DFT (PBEsol) gives the (010) face of YC (C2/m) (slab thickness = 5.2 Å) a work function φ of 3.20 eV.
DFT (PBEsol) gives the (100) surface of MoPd3 (I4/mmm) (3.8 Å film) a work function φ of 5.11 eV.
vdW-DF gives the (100) face of NiRh$_{2}$Mg (I$\bar{4}$m2) (slab thickness = 3.7 Å) a work function φ of 3.84 eV.
DFT (PBEsol) gives the (100) surface of Sc2SbSe (Pnma) (6.8 Å film) a work function φ of 4.12 eV.
HSE06 hybrid DFT gives a (010) film of La$_{2}$C$_{2}$O (approximately 9 Å thick, indexed in the ordered unit cell, with N on the outermost C sites) a work function φ of 1.66 eV.
r2SCAN meta-GGA predicts that the (010) face of NiMo$_{2}$W$_{3}$ (Amm2) (slab thickness = 4.8 Å) has a work function φ of 4.27 eV.
HSE06 hybrid DFT predicts that the (110) face of RuMo$_{4}$Nb$_{5}$ (P4/mmm) (slab thickness = 6.8 Å) has a work function φ of 4.72 eV.
r2SCAN meta-GGA gives the (110) surface of V3Rh2 (I4/mmm) (8.3 Å film) a work function φ of 4.67 eV.
r2SCAN meta-GGA predicts that the (100) surface of Sc3CAs (Cmcm) (7.1 Å film) has a work function φ of 3.16 eV.
r²SCAN+SOC predicts that the (10$\bar{1}$0) face of AlPd$_{6}$La$_{2}$ (P$\bar{3}$m1) (slab thickness = 19.8 Å) has a work function φ of 3.24 eV.
DFT (PBEsol) gives the (010) face of AlNb$_{5}$ (Cmmm) (slab thickness = 20.4 Å) a work function φ of 4.84 eV.
DFT (PBEsol) gives the (110) face of AlCu$_{2}$Pt (F$\bar{4}$3m) (slab thickness = 6.3 Å) a work function φ of 4.96 eV.